crystal, symmetry, functional, result
Ga2AlP2Sb, "P3m1, No. 156", PET-MAD-S 1.6 (machine-learned potential), shear modulus (VRH average) 39.46 GPa; Young's modulus (Voigt–Reuss–Hill average) 98.96 GPa; stiffness matrix element C11 122.5 GPa; stiffness matrix element C12 39.59 GPa; stiffness matrix element C13 34.62 GPa; stiffness matrix element C33 141.7 GPa
Mg3Ca, "Fm-3m, No. 225", PBEsol, shear modulus (VRH average) 17.30 GPa; Young's modulus (Voigt–Reuss–Hill average) 43.90 GPa; stiffness matrix element C11 41.24 GPa; stiffness matrix element C12 26.89 GPa; stiffness matrix element C44 30.75 GPa; νH 0.269